Computed values

With r2SCAN+rVV10, we obtain for VOF₃ (vanadium trifluoride oxide) (Cmc2₁, no. 36) an effective mass of electrons in the layer plane of 2.5 m_0, an n-type DOS effective mass of 13 m_0, an effective density of states in the conduction band at 300 K of 1.1e+21 per cm³, an energy separation between the two lowest conduction bands of 0.01 eV, a hole effective mass m_h* of 15 m_0 and a hole eff. mass (in-plane) of 12 m_0.
Calculations on Bi₂S₂ICl (Pmm2, no. 25) with r2SCAN+rVV10 yield an effective mass of electrons in the layer plane of 0.18 m_0, an n-type DOS effective mass of 0.71 m_0, an effective density of states in the conduction band at 300 K of 1.5e+19 per cm³, an energy separation between the two lowest conduction bands of 0.00 eV, a hole effective mass m_h* of 0.71 m_0 and a hole eff. mass (in-plane) of 0.65 m_0.
With r2SCAN+rVV10, we obtain for PtSeS (C2/m, no. 12) an effective mass of electrons in the layer plane of 0.44 m_0, an n-type DOS effective mass of 1.6 m_0, an effective density of states in the conduction band at 300 K of 5e+19 per cm³, an energy separation between the two lowest conduction bands of 0.64 eV, a hole effective mass m_h* of 1.2 m_0 and a hole eff. mass (in-plane) of 1.3 m_0.
Calculations on Mn₂VI₆ (C2/m, no. 12) with r2SCAN+U+rVV10 yield an effective mass of electrons in the layer plane of 0.96 m_0, an n-type DOS effective mass of 2.8 m_0, an effective density of states in the conduction band at 300 K of 1.2e+20 per cm³, a gap to the next-higher conduction band in the same spin channel of 0.07 eV, a hole effective mass m_h* of 1.3 m_0 and a hole eff. mass (in-plane) of 0.87 m_0.
Calculations on C4H5AgN4O3 (P21) with r2SCAN+rVV10 yield an effective mass of electrons in the layer plane of 2.0 m_0, an n-type DOS effective mass of 2.9 m_0, an effective density of states in the conduction band at 300 K of 1.3e+20 per cm³, an energy separation between the two lowest conduction bands of 0.00 eV, a hole effective mass m_h* of 2.8 m_0 and a hole eff. mass (in-plane) of 1.9 m_0.
Calculations on C₂₀H₁₂FeN₈Pt (P-1, no. 2) with r2SCAN+rVV10 yield an effective mass of electrons in the layer plane of 18 m_0, an n-type DOS effective mass of 15 m_0, an effective density of states in the conduction band at 300 K of 1.4e+21 per cm³, an energy separation between the two lowest conduction bands of 0.30 eV, a hole effective mass m_h* of 3.0 m_0 and a hole eff. mass (in-plane) of 2.0 m_0.
Calculations on RbMgAsO4·6H2O (Pmn21) with r2SCAN+rVV10 yield an effective mass of electrons in the layer plane of 0.51 m_0, an n-type DOS effective mass of 0.51 m_0, an effective density of states in the conduction band at 300 K of 9.1e+18 per cm³, an energy separation between the two lowest conduction bands of 0.98 eV, a hole effective mass m_h* of 18 m_0 and a hole DOS mass m_dh of 16 m_0.
Calculations on HgVBr₂ (P2/c, no. 13) with r2SCAN+U+rVV10 yield an effective mass of electrons in the layer plane of 0.27 m_0, an n-type DOS effective mass of 0.99 m_0, an effective density of states in the conduction band at 300 K of 2.5e+19 per cm³, a gap to the next-higher conduction band in the same spin channel of 0.00 eV, a hole effective mass m_h* of 0.87 m_0 and a hole eff. mass (in-plane) of 0.61 m_0.
With r2SCAN+rVV10, we obtain for KHg₂F₈ (C2/m, no. 12) an effective mass of electrons in the layer plane of 18 m_0, an n-type DOS effective mass of 11 m_0, an effective density of states in the conduction band at 300 K of 9.3e+20 per cm³, a gap to the next-higher conduction band in the same spin channel of 0.30 eV, a hole effective mass m_h* of 13 m_0 and a hole eff. mass (in-plane) of 10 m_0.
Calculations on BiCuO₂ (P2₁/m, no. 11) with r2SCAN+rVV10 yield an effective mass of electrons in the layer plane of 0.55 m_0, an n-type DOS effective mass of 0.44 m_0, an effective density of states in the conduction band at 300 K of 7.4e+18 per cm³, an energy separation between the two lowest conduction bands of 1.49 eV, a hole effective mass m_h* of 1.7 m_0 and a hole eff. mass (in-plane) of 1.3 m_0.
With r2SCAN+rVV10, we obtain for C₁₂H₁₂GdNaO₁₂ (C222₁, no. 20) an effective mass of electrons in the layer plane of 2.3 m_0, an n-type DOS effective mass of 3.0 m_0, an effective density of states in the conduction band at 300 K of 1.3e+20 per cm³, a gap to the next-higher conduction band in the same spin channel of 0.52 eV, an energy distance to the bottom of the conduction band of opposite spin of 0.00 eV and a hole effective mass m_h* of 3.1 m_0.
Calculations on ScCrO₂Br₂ (Pmm2, no. 25) with r2SCAN+U+rVV10 yield an effective mass of electrons in the layer plane of 1.4 m_0, an n-type DOS effective mass of 1.9 m_0, an effective density of states in the conduction band at 300 K of 6.7e+19 per cm³, a gap to the next-higher conduction band in the same spin channel of 0.37 eV, an energy distance to the bottom of the conduction band of opposite spin of 1.26 eV and a hole effective mass m_h* of 1.3 m_0.
With r2SCAN+rVV10, we obtain for AgSbO(SeO₃)₂ (Cmcm, no. 63) an effective mass of electrons in the layer plane of 1.4 m_0, an n-type DOS effective mass of 2.0 m_0, an effective density of states in the conduction band at 300 K of 7.3e+19 per cm³, an energy separation between the two lowest conduction bands of 0.00 eV, a hole effective mass m_h* of 4.9 m_0 and a hole eff. mass (in-plane) of 5.5 m_0.
Calculations on HfS₂I₂ (C2/m, no. 12) with r2SCAN+rVV10 yield an effective mass of electrons in the layer plane of 1.8 m_0, an n-type DOS effective mass of 3.0 m_0, an effective density of states in the conduction band at 300 K of 1.3e+20 per cm³, an energy separation between the two lowest conduction bands of 0.74 eV, a hole effective mass m_h* of 2.8 m_0 and a hole eff. mass (in-plane) of 2.8 m_0.
With r2SCAN+rVV10, we obtain for KC₂O₄N₅·2H₂O (P1, no. 1) an effective mass of electrons in the layer plane of 7.8 m_0, an n-type DOS effective mass of 10 m_0, an effective density of states in the conduction band at 300 K of 8e+20 per cm³, an energy separation between the two lowest conduction bands of 0.38 eV, a hole effective mass m_h* of 11 m_0 and a hole eff. mass (in-plane) of 8.5 m_0.
With r2SCAN+rVV10, we obtain for Sb(TeO3)Cl (Pnma) an effective mass of electrons in the layer plane of 0.95 m_0, an n-type DOS effective mass of 2.8 m_0, an effective density of states in the conduction band at 300 K of 1.2e+20 per cm³, an energy separation between the two lowest conduction bands of 0.00 eV, a hole effective mass m_h* of 2.1 m_0 and a hole eff. mass (in-plane) of 4.0 m_0.
Calculations on C12H22CaO14 (C2) with r2SCAN+rVV10 yield an effective mass of electrons in the layer plane of 5.9 m_0, an n-type DOS effective mass of 5.5 m_0, an effective density of states in the conduction band at 300 K of 3.2e+20 per cm³, an energy separation between the two lowest conduction bands of 0.04 eV, a hole effective mass m_h* of 5.5 m_0 and a hole eff. mass (in-plane) of 3.7 m_0.
Calculations on V₆O₅F₁₉ (P1, no. 1) with r2SCAN+U+rVV10 yield an effective mass of electrons in the layer plane of 6.3 m_0, an n-type DOS effective mass of 11 m_0, an effective density of states in the conduction band at 300 K of 9.6e+20 per cm³, a gap to the next-higher conduction band in the same spin channel of 0.03 eV, a hole effective mass m_h* of 19 m_0 and a hole eff. mass (in-plane) of 13 m_0.
With r2SCAN+rVV10, we obtain for CuZnCl4 (P-1) an effective mass of electrons in the layer plane of 9.8 m_0, an n-type DOS effective mass of 10 m_0, an effective density of states in the conduction band at 300 K of 8.1e+20 per cm³, a gap to the next-higher conduction band in the same spin channel of 3.48 eV, a hole effective mass m_h* of 2.9 m_0 and a hole eff. mass (in-plane) of 2.4 m_0.
Calculations on bobierrite (Mg₃(PO₄)₂·8H₂O) with r2SCAN+rVV10 yield an effective mass of electrons in the layer plane of 0.55 m_0, an n-type DOS effective mass of 0.54 m_0, an effective density of states in the conduction band at 300 K of 1e+19 per cm³, an energy separation between the two lowest conduction bands of 0.81 eV, a hole effective mass m_h* of 27 m_0 and a hole eff. mass (in-plane) of 18 m_0.
With r2SCAN+rVV10, we obtain for HoI2Br (C2/m) an effective mass of electrons in the layer plane of 0.93 m_0, an n-type DOS effective mass of 2.2 m_0, an effective density of states in the conduction band at 300 K of 8e+19 per cm³, an energy separation between the two lowest conduction bands of 0.05 eV, a hole effective mass m_h* of 1.1 m_0 and a hole eff. mass (in-plane) of 1.3 m_0.
With r2SCAN+rVV10, we obtain for SnIr₂S₅ (P2/m, no. 10) an effective mass of electrons in the layer plane of 0.94 m_0, an n-type DOS effective mass of 2.2 m_0, an effective density of states in the conduction band at 300 K of 8e+19 per cm³, an energy separation between the two lowest conduction bands of 0.38 eV, a hole effective mass m_h* of 1.4 m_0 and a hole eff. mass (in-plane) of 1.5 m_0.
With r2SCAN+rVV10, we obtain for CsF·2H₂O (Pmc2₁, no. 26) an effective mass of electrons in the layer plane of 0.49 m_0, an n-type DOS effective mass of 0.50 m_0, an effective density of states in the conduction band at 300 K of 8.9e+18 per cm³, an energy separation between the two lowest conduction bands of 1.61 eV, a hole effective mass m_h* of 12 m_0 and a hole eff. mass (in-plane) of 9.5 m_0.
With r2SCAN+rVV10, we obtain for C₂H₈AgClN₂O₄ (P2₁/c, no. 14) an effective mass of electrons in the layer plane of 1.1 m_0, an n-type DOS effective mass of 1.9 m_0, an effective density of states in the conduction band at 300 K of 6.4e+19 per cm³, an energy separation between the two lowest conduction bands of 0.16 eV, a hole effective mass m_h* of 3.7 m_0 and a hole eff. mass (in-plane) of 3.0 m_0.